formula; symmetry; method; g(EF) [per eV per atom]
Al8 Fe4 Sm1; I4/mmm; r2SCAN; 0.51